{"formula": "1T-platinum disulfide", "sg": "No. 164", "case": "(0001) plane strained biaxially by -1.2%", "xc": "HSE06@PBE", "calculated band gap [eV]": 0.9, "experiment": "unstrained PtS2 (P-3m1): band gap = 0.95 eV"}